DFT results

Formula  Space group  Functional  Isochoric thermal pressure coefficient γV at room temperature calculated with PBEsol [MPa/K]
delta′-LiAl3  Pm-3m  PBEsol  3.64
L12 hafnium trialuminide  -  PBEsol  3.78